Computed values

NaTlS2 (P-6m2) / PBEsol / volume: 26.0 Å³/atom
Ba2Au4ZnGaIn2 (C222), -1% biaxial strain in the (001) plane / r²SCAN / volume: 24.6 Å³/atom